Simulation summary

| compound | theory | minimum adatom–Zn distance in the ground-state adsorption geometry [Å] | vertical adatom height in the most favourable adsorption site, referenced to the clean surface's outermost atom [Å] | net Bader charge at the lowest-energy adsorption site [e] | magnitude of the Hirshfeld atomic spin population N↑ − N↓ of the adatom at the minimum-energy site [μ_B] | energy in the hcp hollow less that in the fcc hollow [eV] |
|---|---|---|---|---|---|---|
| S_1 on Zn(0001) | r²SCAN+rVV10 | 2.28 | 1.96 | -0.84 | 0.00 | -0.076 |